orthorhombic Gd3 Mo1 O7 (Pnma, #62)
functional: r²SCAN+U
average atomic basin volume of gadolinium from Bader analysis: 14.6 Å³
average atomic basin volume of molybdenum from Bader analysis: 9.5 Å³
average atomic basin volume of oxygen from Bader analysis: 13.6 Å³

tetragonal Ag2 Ba1 Eu1 F2 S2 (P4mm, #99)
functional: r²SCAN
density of states at the Fermi energy: 0.24 per eV per atom

Ni12PtGa3 (P4/mmm)
functional: r²SCAN
computed E_gap: 0.00 eV

rhombohedral FeC4O4·2H2O (R-3, #148)
functional: r²SCAN+U+rVV10
electron DOS effective mass: 9.6 m0
effective density of states in the conduction band at 300 K: 7.5e+20 per cm³
energy of the next same-spin conduction band above the lowest conduction band: 0.00 eV
opposite-spin CB edge relative to the overall CB minimum: 0.00 eV
hole mass: 2.3 m0
hole density-of-states effective mass: 1.4 m0

tetragonal Ir1 Rh1 Si2 Sr2 (P-4m2, #115)
functional: r²SCAN+rVV10
C11: 159 GPa
C12: 52.4 GPa
C13: 19.0 GPa
C33: 28.5 GPa
C44: 24.4 GPa
C66: 82.7 GPa

orthorhombic K4 Sb3 (Cmcm, #63)
functional: r²SCAN+rVV10
L* (CIELAB colour): 60
redness (a*): -2
b* (CIELAB color): 10
C*_ab: 10

La3Ag3In8 (Immm)
functional: r²SCAN
C11: 112 GPa
C12: 61.1 GPa
C13: 35.7 GPa
C22: 90.5 GPa
C23: 42.2 GPa
C33: 102 GPa

LaMg2MnN4 (Pmn21)
functional: r²SCAN
B_0: 123 GPa

monoclinic Pd8 Pt2 Rh1 (C2/m, #12)
functional: r²SCAN
plasma frequency: 5.24 eV
rms band velocity at the Fermi level: 3.71 ×10⁵ m/s
λ × ρ_0: 8.57 ×10⁻¹⁶ Ω m²
smallest principal plasma frequency: 4.89 eV
maximum plasma frequency: 5.70 eV
resistivity scaling figure of merit ρλ for the best axis: 7.29 ×10⁻¹⁶ Ω m²

orthorhombic O6 Rb1 Ru1 U1 (Imma, #74)
functional: r²SCAN
formation energy per atom: -2.25 eV atom⁻¹

YbB2 (P6/mmm)
functional: r²SCAN
average atomic basin volume of ytterbium from Bader analysis: 13.2 Å³
average atomic basin volume of boron from Bader analysis: 10.7 Å³

hexagonal Al1 Ru3 Sc2 (P6_3/mmc, #194)
functional: r²SCAN
width of the hyperbolic region: 0.00 eV
average interband contribution to Im(ε) in the 800–2500 nm range: 52